| crystal | symmetry | case | theory | surface energy per unit area [J m-2] |
|---|---|---|---|---|
| hexagonal Ra3SnO | #194 | (20-21) surface plane | r2SCAN | 0.5 |